Computed values

crystal	space group	functional	result
sodium lithium cerium fluoride (NaLiCeF₆)	P-31c	r²SCAN	average Bader volume per Na atom 8.3 Å³; average Bader volume per Li atom 3.0 Å³; average Bader volume per Ce atom 16.0 Å³; average Bader volume per F atom 16.3 Å³
vanadium telluride (VTe₂)	C2/m	r²SCAN+rVV10	V-3d N(EF) per eV per V atom 0.78; Te-5s N(EF) per eV per Te atom 0.008; Te-5p N(EF) per eV per Te atom 0.29
RbLaZnS3	Cmcm	r²SCAN+rVV10	magnitude of CQ(La) 41.3 MHz; highest La NQR frequency 8.82 MHz; EFG Vzz (Zn) -5.51 ×10²¹ V/m²; EFG asymmetry parameter η at the Zn site 0.07; magnitude of CQ(Zn) 16.3 MHz; highest Zn NQR frequency 4.87 MHz
BaPtIn2	Cmcm	r²SCAN	E_f -0.78 eV/atom
W-Mo compound WMo	Cm	r²SCAN	elastic constant C11 509 GPa; elastic constant C12 183 GPa; elastic constant C13 199 GPa; elastic constant C22 525 GPa; elastic constant C23 181 GPa; elastic constant C33 510 GPa
thallium cadmium gallium fluoride (TlCdGaF₆)	Imma	r²SCAN	calculated minimum vertical band gap in the presence of SOC 4.84 eV
FeV3S6	P6322	r²SCAN	magnetic moment 0.00 μB/atom
palladium indium selenide (Pd₅InSe₂)	I4/mmm	r²SCAN+rVV10	ε2 at 3 eV excluding the intraband (Drude) term 11; ε2 at 5 eV excluding the intraband (Drude) term 4.2